{"compound": "MgSc2Au2", "space_group": "P4/mbm, no. 127", "system": "(100)-oriented surface, slab thickness = 7.6 Å", "method": "MS-B86bl", "remark": "doubtful: it includes the strain energy of another functional's geometry", "surface energy [J/m²]": 1.49}
{"compound": "Sr5Zn2", "space_group": "C2/c", "system": "(100) surface, 9.1 Å film", "method": "PBEsol", "surface energy [J/m²]": 0.46}